First-principles data

r²SCAN run on MgAg2In in P63/mmc finished: plasma frequency = 6.73 eV, rms Fermi velocity = 12.6 ×10⁵ m/s, resistivity times mean free path = 14.0 ×10⁻¹⁶ Ω m², lowest plasma frequency = 6.58 eV, highest plasma frequency = 7.03 eV, resistivity times mean free path along best axis = 12.8 ×10⁻¹⁶ Ω m²
r²SCAN run on Gd2B5 in P21/c finished: shear modulus = 96.6 GPa, Young's modulus = 231 GPa, Poisson ratio = 0.20, density = 6.84 g/cm³, hydrostatic bulk modulus = 126 GPa, universal anisotropy index = 1.2 [observed: density 6.74 g/cm³ (monoclinic)]
r2SCAN+rVV10 run on BiGaAlSe4 in P4/nnc finished: shear modulus = 20.8 GPa, Young's modulus = 49.4 GPa, Poisson ratio = 0.18, density = 5.47 g/cm³, hydrostatic bulk modulus = 24.9 GPa, universal anisotropy index = 0.47
r²SCAN run on hexagonal Zr₆GaBi₂ intermetallic in No. 189 finished: volume = 23 Å³/atom
r²SCAN run on CaNiGa3Ge in I4mm finished: formation energy = -0.4 eV/atom
r²SCAN run on triclinic Cs₂Pd(SO₄)₂ in No. 2 finished: volume = 20 Å³/atom
r²SCAN run on hexagonal CaRh₃Sn₂ intermetallic in No. 183 finished: bulk modulus = 118 GPa
r2SCAN+rVV10 run on monoclinic Ba₂ZnCl₆ (barium zinc chloride) in No. 14 finished: electron mass (along b) = 0.65 m_e, electron mass (at 10° from c) = 0.78 m_e, electron mass (at 10° from the normal to the bc plane) = 0.93 m_e